Computed values

formula; space group; functional; result
NaBa3RhO6; R-3c; r2SCAN; "number of electrons in occupied 5p states per Ba atom 5.8; DOS-weighted average of E − E_F over occupied Ba 5p states -11.50 eV; number of electrons in occupied 4d states per Rh atom 6.7; DOS-weighted average of E − E_F over occupied Rh 4d states -4.23 eV; number of electrons in occupied 2p states per O atom 5.2; DOS-weighted average of E − E_F over occupied O 2p states -2.44 eV"
C13H11NS2; P-1; r2SCAN+rVV10; "mean Bader basin volume V_Bader of C 10.9 Å3; mean Bader basin volume V_Bader of H 6.4 Å3; mean Bader basin volume V_Bader of N 15.7 Å3; mean Bader basin volume V_Bader of S 24.0 Å3"